Calculated properties

crystal  symmetry  case  theory  longest distance from W to its first shell of neighbours [Å]  strain normal to the (001) plane [%]
NiMo2W2  P1, #1  (001) biaxial strain, ε = +1.5%  r²SCAN  3.252  -1.929